Calculated properties

Formula	Symmetry	Functional	Result
Cu-Zn-Ga compound Cu2ZnGa	Pmmn	PBEsol, quasi-harmonic to first order	average linear thermal expansion coefficient at room temperature (PBEsol) 19.1 10⁻⁶/K; thermodynamic Gruneisen parameter γth from PBEsol at room temperature 2.32; αV BT (300 K, PBEsol) 7.27 MPa/K
cesium strontium cadmium bromide Cs2SrCdBr6	P-3m1	r²SCAN+rVV10	total magnetic moment per atom 0.00 μB per atom